DFT results

the reaction Ru(cymene)(chd)* → Ru(cyclo[C(CH(CH3)2)CHCHC(CH2)CHCH])(chd)* + H* on Ru(0001) precovered with 5.7 CO per nm² (1.59 nm² cell, chd: 1,3-cyclohexadiene, cymene: p-cymene) was studied in harmonic transition-state theory on rev-vdW-DF2 (remark: this method missed its lab check on clean surfaces' barriers; any barrier to entering the layer is left out; may be too fast, as any rise to the separated fragments isn't counted), where its log10 of the reaction probability per collision from the gas (300 °C, if the layer doesn't block it) equals 0.0. Within harmonic transition-state theory on optB88-vdW//rev-vdW-DF2, the formation of RhCl₂* and Cl* from RhCl₃* on the Al/Rh-terminated RhAl(110) slab with CH₃ preadsorbed at a surface density of 7.9 nm⁻² (1.01 nm² surface supercell) (remark: the same calculation in rev-vdW-DF2 missed its lab check on clean surfaces' barriers; any barrier to entering the layer is left out; may be too fast, as any rise to the separated fragments isn't counted) is found to have a log10 of the reaction probability per collision from the gas (300 °C, if the layer doesn't block it) of 0.0. the dissociation of adsorbed Rh(CH₂CHCH₂)(CO)₂ into adsorbed Rh(CH₂CHCH)(CO)₂ and H on CH₂CHCH₂-precovered Rh(211) (1.9 CH₂CHCH₂ per nm²) (1.07 nm² surface supercell) was studied in harmonic transition-state theory on rev-vdW-DF2 (remark: this method missed its lab check on clean surfaces' barriers; may be too fast, as any rise to the separated fragments isn't counted), where its log10 of the reaction probability per collision from the gas (300 °C, if the layer doesn't block it) equals 0.0. the decomposition of surface-bound MoI₄ to surface-bound MoI₃ and I on Mo(110) with 10.7 coadsorbed O atoms per nm² (1.12 nm² surface supercell) was studied in harmonic transition-state theory on RPBE//rev-vdW-DF2 (remark: the layer has a lower arrangement that the search missed; the saddle has no imaginary mode on a rigid slab; the layer rearranges into a higher form than its reference, and a lower one may exist; may be too fast, as any rise to the separated fragments isn't counted), where its log10 of the reaction probability per collision from the gas (300 °C, if the layer doesn't block it) equals -9.8. Within harmonic transition-state theory on RPBE//rev-vdW-DF2, the reaction Si2Cl6* → 2 SiCl3* on Si-terminated IrSi(011) (axes b < a < c) precovered with 5.1 F per nm² (1.57 nm² surface supercell) (remark: only an estimate, as no saddle converged; may be too fast, as any rise to the separated fragments isn't counted) is found to have a log10 of the reaction probability per collision from the gas (300 °C, if the layer doesn't block it) of -37.2. the reaction Cu(iPr-amd)* → Cu* + iPr-amd* on Al-terminated θ-CuAl2(001) precovered with 5.5 C2H5 per nm² (1.83 nm² cell, iPr-amd: N,N'-diisopropylacetamidinate) was studied in harmonic transition-state theory on optB88-vdW//rev-vdW-DF2 (remark: the same calculation in rev-vdW-DF2 missed its lab check on clean surfaces' barriers; the surface itself rearranges; the layer rearranges into a higher form than its reference, and a lower one may exist; may be too fast, as any rise to the separated fragments isn't counted), where its log10 of the reaction probability per collision from the gas (300 °C, if the layer doesn't block it) equals 0.0. Within harmonic transition-state theory on rev-vdW-DF2, the reaction WBr5* → WBr4* + Br* on Si-terminated tetragonal WSi2(112) precovered with 7.2 H per nm² (1.24 nm² cell) (remark: this method missed its lab check on clean surfaces' barriers; the layer rearranges into a higher form than its reference, and a lower one may exist; any barrier to entering the layer is left out; may be too fast, as any rise to the separated fragments isn't counted) is found to have a log10 of the reaction probability per collision from the gas (300 °C, if the layer doesn't block it) of 0.0. Within harmonic transition-state theory on rev-vdW-DF2, the reaction Ir(cod)(Cp)* → Ir(Cp)* + cod* on Ir(211) precovered with 1.6 (Cp) per nm² (1.82 nm² cell, cod: 1,5-cyclooctadiene) (remark: this method missed its lab check on clean surfaces' barriers; the barrier may be far too high, as the path may not begin at the reactant's lowest pose; the path may rise further; any barrier to entering the layer is left out; only an estimate, as no saddle converged; may be too fast, as any rise to the separated fragments isn't counted) is found to have a log10 of the reaction probability per collision from the gas (300 °C, if the layer doesn't block it) of -2.4. MoOCl₄* → MoOCl₃* + Cl* on Si-terminated Mo₃Si(110) with 7.4 Cl nm⁻² preadsorbed (1.35 nm² surface supercell) was studied in harmonic transition-state theory on optB88-vdW//rev-vdW-DF2 (remark: the same calculation in rev-vdW-DF2 missed its lab check on clean surfaces' barriers; the layer rearranges into a higher form than its reference, and a lower one may exist; any barrier to entering the layer is left out; only an estimate, as no saddle converged; may be too fast, as any rise to the separated fragments isn't counted), where its log10 of the reaction probability per collision from the gas (300 °C, if the layer doesn't block it) equals -8.8. the reaction Ni(CH2CHCH2)(Cp)* → Ni(Cp)* + CH2CHCH2* on Ni-terminated δ-Ni2Si(100) (axes b < a < c) precovered with 3.8 Cl per nm² (1.05 nm² cell) was studied in harmonic transition-state theory on r2SCAN+rVV10//rev-vdW-DF2 (remark: the same calculation in rev-vdW-DF2 missed its lab check on clean surfaces' barriers; the barrier may be too high, as the path starts above the reactants' lowest state; the layer rearranges into a higher form than its reference, and a lower one may exist; may be too fast, as any rise to the separated fragments isn't counted), where its log10 of the reaction probability per collision from the gas (300 °C, if the layer doesn't block it) equals 0.0. Within harmonic transition-state theory on optB88-vdW//rev-vdW-DF2, the reaction SiH3N(CH3)2* → SiH2N(CH3)2* + H* on Si-terminated TaSi2(10-12) precovered with 6.5 I per nm² (1.53 nm² cell) (remark: the same calculation in rev-vdW-DF2 missed its lab check on clean surfaces' barriers; the surface itself rearranges; the search may have missed a lower arrangement of the layer; may be too fast, as any rise to the separated fragments isn't counted) is found to have a log10 of the reaction probability per collision from the gas (300 °C, if the layer doesn't block it) of -20.2. Within harmonic transition-state theory on RPBE//rev-vdW-DF2, the SiHCl₂–Cl bond-breaking step SiHCl₃* → SiHCl₂* + Cl* on Si-terminated t-MoSi₂(112) with 4.0 PF₃ nm⁻² preadsorbed (1.24 nm² surface supercell) (remark: the layer has a lower arrangement that the search missed; the search may have missed a lower arrangement of the layer; any barrier to entering the layer is left out; only an estimate, as no saddle converged) is found to have a log10 of the reaction probability per collision from the gas (300 °C, if the layer doesn't block it) of -20.2. Within harmonic transition-state theory on RPBE//rev-vdW-DF2, the reaction Al(EtCp)(CH3)2* → Al(EtCp)(CH3)* + CH3* on Al/Ru-terminated RuAl(110) is found to have a log10 of the reaction probability per collision from the gas (300 °C) of -1.8.